Fe3(SO4)2(OH)5·2H2O (P1) by r²SCAN+U+rVV10 and HSE06 => strongest infrared line 1753 cm-1, strongest infrared line's intensity 2496 km/mol, total infrared intensity 29495 km/mol, highest polar longitudinal frequency 3718 cm-1
BiAlSe3 (Ama2) by r²SCAN+rVV10 and r²SCAN => strongest infrared line 396 cm-1, strongest infrared line's intensity 522 km/mol, total infrared intensity 1646 km/mol, highest polar longitudinal frequency 426 cm-1
Li3(TeO3)(OH) (P21/m) by r²SCAN+rVV10 and r²SCAN => strongest infrared line 462 cm-1, strongest infrared line's intensity 722 km/mol, total infrared intensity 4040 km/mol, highest polar longitudinal frequency 3783 cm-1
Ba2Sc2O5 (C2/c) by r2SCAN => strongest infrared line 541 cm-1, strongest infrared line's intensity 1618 km/mol, total infrared intensity 7561 km/mol, highest polar longitudinal frequency 780 cm-1
BaIn2Te2S2 (Cccm) by r²SCAN+rVV10 and r²SCAN => strongest infrared line 239 cm-1, strongest infrared line's intensity 509 km/mol, total infrared intensity 1790 km/mol, highest polar longitudinal frequency 311 cm-1
RbCO2N4 (C2/c) by r2SCAN => strongest infrared line 1285 cm-1, strongest infrared line's intensity 2357 km/mol, total infrared intensity 4740 km/mol, highest polar longitudinal frequency 1470 cm-1
CrSb(PO4)2 (P21/m) by r²SCAN+U and HSE06 => strongest infrared line 1132 cm-1, strongest infrared line's intensity 2536 km/mol, total infrared intensity 11292 km/mol, highest polar longitudinal frequency 1315 cm-1
Sn3GeSe4 (Pm) by r²SCAN+rVV10 and r²SCAN => strongest infrared line 125 cm-1, strongest infrared line's intensity 920 km/mol, total infrared intensity 3015 km/mol, highest polar longitudinal frequency 217 cm-1
SrCuIrO6 (C2) by r²SCAN and HSE06 => strongest infrared line 602 cm-1, strongest infrared line's intensity 1282 km/mol, total infrared intensity 5670 km/mol, highest polar longitudinal frequency 818 cm-1
Ca4NiO6 (R-3c) by r²SCAN+U => strongest infrared line 497 cm-1, strongest infrared line's intensity 1535 km/mol, total infrared intensity 7189 km/mol, highest polar longitudinal frequency 617 cm-1
NaErO2 (C2/c) by r2SCAN => strongest infrared line 294 cm-1, strongest infrared line's intensity 736 km/mol, total infrared intensity 2478 km/mol, highest polar longitudinal frequency 594 cm-1
WMoSe4 (P-6m2) by r²SCAN+rVV10 and r²SCAN => strongest infrared line 287 cm-1, strongest infrared line's intensity 84.3 km/mol, total infrared intensity 124 km/mol, highest polar longitudinal frequency 355 cm-1
Nb2TeO8 (C2/m) by r2SCAN => strongest infrared line 744 cm-1, strongest infrared line's intensity 3746 km/mol, total infrared intensity 14379 km/mol, highest polar longitudinal frequency 952 cm-1
CoSO4 (Pnma) by r²SCAN+U and HSE06 => strongest infrared line 1098 cm-1, strongest infrared line's intensity 952 km/mol, total infrared intensity 4171 km/mol, highest polar longitudinal frequency 1246 cm-1
Ba3MnUS6 (R-3c) by r²SCAN+rVV10 and HSE06 => strongest infrared line 173 cm-1, strongest infrared line's intensity 2011 km/mol, total infrared intensity 5148 km/mol, highest polar longitudinal frequency 302 cm-1
VO2 (C2/c) by r²SCAN+U and HSE06 => strongest infrared line 565 cm-1, strongest infrared line's intensity 561 km/mol, total infrared intensity 4589 km/mol, highest polar longitudinal frequency 875 cm-1
Rh2(SeO3)3 (P63/m) by r2SCAN => strongest infrared line 547 cm-1, strongest infrared line's intensity 3349 km/mol, total infrared intensity 9416 km/mol, highest polar longitudinal frequency 879 cm-1
CsPdAlF6 (Pnma) by r²SCAN and HSE06 => strongest infrared line 584 cm-1, strongest infrared line's intensity 491 km/mol, total infrared intensity 2578 km/mol, highest polar longitudinal frequency 688 cm-1
BaIn2As2 (P2/m) by r²SCAN+rVV10 and r²SCAN => strongest infrared line 172 cm-1, strongest infrared line's intensity 189 km/mol, total infrared intensity 1271 km/mol, highest polar longitudinal frequency 215 cm-1
Pb2O3 (R-3) by r2SCAN => strongest infrared line 409 cm-1, strongest infrared line's intensity 1335 km/mol, total infrared intensity 3832 km/mol, highest polar longitudinal frequency 541 cm-1
alpha-Zn2SiO4 by r2SCAN => strongest infrared line 891 cm-1, strongest infrared line's intensity 1209 km/mol, total infrared intensity 4123 km/mol, highest polar longitudinal frequency 1005 cm-1
ZnTe6O13 (R-3) by r2SCAN => strongest infrared line 303 cm-1, strongest infrared line's intensity 2921 km/mol, total infrared intensity 19986 km/mol, highest polar longitudinal frequency 789 cm-1
PdGeS3 (C2/m) by r²SCAN+rVV10 and r²SCAN => strongest infrared line 336 cm-1, strongest infrared line's intensity 314 km/mol, total infrared intensity 759 km/mol, highest polar longitudinal frequency 428 cm-1
SnO(SO4) (C2/c) by r2SCAN => strongest infrared line 1113 cm-1, strongest infrared line's intensity 1344 km/mol, total infrared intensity 5117 km/mol, highest polar longitudinal frequency 1235 cm-1
Mg2NiO3 (Immm) by PBEsol+U => strongest infrared line 396 cm-1, strongest infrared line's intensity 1157 km/mol, total infrared intensity 3481 km/mol, highest polar longitudinal frequency 657 cm-1
Ba3Sb2P (P-62m) by r²SCAN+rVV10 and r²SCAN => strongest infrared line 182 cm-1, strongest infrared line's intensity 417 km/mol, total infrared intensity 1091 km/mol, highest polar longitudinal frequency 203 cm-1
Sr2TiSnO6 (C2/m) by r2SCAN => strongest infrared line 261 cm-1, strongest infrared line's intensity 2180 km/mol, total infrared intensity 12321 km/mol, highest polar longitudinal frequency 762 cm-1
Mn2SiSe4 (Pnma) by r²SCAN and PBEsol+U => strongest infrared line 431 cm-1, strongest infrared line's intensity 502 km/mol, total infrared intensity 2147 km/mol, highest polar longitudinal frequency 455 cm-1
KPb2(CO3)2F (P63/mmc) by r²SCAN+rVV10 and r²SCAN => strongest infrared line 1442 cm-1, strongest infrared line's intensity 5057 km/mol, total infrared intensity 7864 km/mol, highest polar longitudinal frequency 1511 cm-1
α-SrSiO3 (C2/c) by r2SCAN => strongest infrared line 1048 cm-1, strongest infrared line's intensity 773 km/mol, total infrared intensity 2973 km/mol, highest polar longitudinal frequency 1147 cm-1
cubic perovskite KMgH3 by r2SCAN => strongest infrared line 622 cm-1, strongest infrared line's intensity 6881 km/mol, total infrared intensity 8723 km/mol, highest polar longitudinal frequency 1307 cm-1
NaBrO2·3H2O (P-1) by r²SCAN+rVV10 and r²SCAN => strongest infrared line 3421 cm-1, strongest infrared line's intensity 2091 km/mol, total infrared intensity 10023 km/mol, highest polar longitudinal frequency 3579 cm-1